Computed values

LAK on r²SCAN geometries gives an O atom (bonded to 2 Ga at 1.77 to 1.80 Å) in amorphous InGaZnO4 of low density (5.24 g/cm³) (defect-free, quenched sample 5) (remark: such values missed their lab check; a learned potential made the glass) a quadrupole coupling C_Q of ¹⁷O of 4.74 MHz.